Calculated properties

| crystal | system | method | remark | result |
|---|---|---|---|---|
| initially clean Si(100)-p(2×2) with buckled dimers after adsorption of 0.8 S atoms per nm² | A = 1.18 nm² per surface cell | r2SCAN+rVV10 | this method missed its lab check on level shifts | highest occupied state of the slab's upper half relative to the vacuum level -5.40 eV; E_LUMO − E_vac for the upper half of the slab -4.87 eV |
| H-capped 4H-SiC(000-1) with 9.2 H per nm² swapped for F (one H on every top C before exchange) | A = 0.98 nm² per surface cell | r2SCAN+rVV10 | a rebuilt layer, which a real surface needn't reach; on the hexagonally stacked one of this polytype's two terraces; this coverage is unstable against its neighbours, or a lower structure was missed; this method missed its lab check on level shifts | highest occupied state of the slab's upper half relative to the vacuum level -6.63 eV; E_LUMO − E_vac for the upper half of the slab -4.88 eV |
| H-terminated Ge(110) surface, one H atop each top Ge atom, after Cl substitution of 4.4 H nm⁻² | A = 1.36 nm² per surface cell | HSE06//r2SCAN+rVV10 | r2SCAN+rVV10 missed its lab check on level shifts | highest occupied state of the slab's upper half relative to the vacuum level -5.78 eV; E_LUMO − E_vac for the upper half of the slab -4.33 eV |
| AlN (0001) face bearing H2O on one in four first-layer Al atoms and OH on all the others, once it has adsorbed 8.0 HF/nm² | A = 1.00 nm² per surface cell | HSE06//r2SCAN+rVV10 | a rebuilt layer, which a real surface needn't reach; the polar slab has an unscreened field; the starting surface has a lower form | highest occupied state of the slab's upper half relative to the vacuum level -7.91 eV |
| O adsorbed on clean InP(110), coverage 8.2 nm⁻² | A = 1.47 nm² per surface cell | r2SCAN+rVV10 | a rebuilt layer, which a real surface needn't reach; this method missed its lab check on level shifts | highest occupied state of the slab's upper half relative to the vacuum level -5.53 eV; E_LUMO − E_vac for the upper half of the slab -3.99 eV |
| anatase TiO2(001) with 1.6 HF per nm² adsorbed on the clean surface | A = 1.28 nm² per surface cell | HSE06//r2SCAN+rVV10 | a rebuilt layer, which a real surface needn't reach; the starting surface has a lower form | highest occupied state of the slab's upper half relative to the vacuum level -8.61 eV; E_LUMO − E_vac for the upper half of the slab -4.91 eV |
| restructured clean m-ZrO2(001) after adsorption of 5.6 HBr molecules per nm² | A = 1.07 nm² per surface cell | r2SCAN+rVV10 | a rebuilt layer, which a real surface needn't reach | highest occupied state of the slab's upper half relative to the vacuum level -7.20 eV; E_LUMO − E_vac for the upper half of the slab -3.87 eV |
| originally bare GaN(10-10) in which 4.1 N per nm² were replaced by 3 Br apiece | A = 0.99 nm² per surface cell | r2SCAN+rVV10 | a rebuilt layer, which a real surface needn't reach | highest occupied state of the slab's upper half relative to the vacuum level -6.82 eV; E_LUMO − E_vac for the upper half of the slab -4.20 eV |